DFT-HSE06 run on Y₃Ir₂CuAl₃ (P6̄2m), cell parameters taken from Y₃Ni₂CuAl₃ finished: density of states N(E) averaged over approximately E_F ± 0.2 eV = 0.418 states/eV per atom
r2SCAN+D4 run on InGa₃Al₂P₆ (P3m1) finished: electron effective mass = 0.35 m_0